Q: What does DFT-PBEsol give for S on O's site in beta-Ga2O3 in C2/m (threefold (two octahedral Ga neighbors) O site, charge +2, S relaxed off the site)?
A: The 3rd shortest S–Ga distance, counting neighbors of S and of its unrelaxed position is 2.66 Å and the S–Ga stretching force constant for the 3rd nearest Ga among the neighbors of S and of its initial site is 1.7 eV/Å².